DFT results

With r2SCAN ΔSCF, we obtain for an In atom (with a share of the trapped electrons; neighbours O at 2.09, 2.12, 2.14 and 2.23 Å; nearest metal In at 2.77 Å; 5.63 Å from the defect) at interstitial H (charge -1; as a hydroxyl; nearest metals Zn at 2.4 Å, Zn at 2.4 Å, Ga at 2.5 Å, In at 2.9 Å and Ga at 2.9 Å) in amorphous InGaZnO4 of low density (5.53 g/cm³) (remark: not checked against measurements; a learned potential made the glass; metals trap two of the electrons, and in HSE06 such forms are almost never as stable as charge +1; includes a lasting rearrangement of the glass; without the cell's charged background, about 0.2 eV higher per unit of positive charge) a core-level In 3d binding-energy shift (relative to its element's mean in the defect-free film) of -0.23 eV.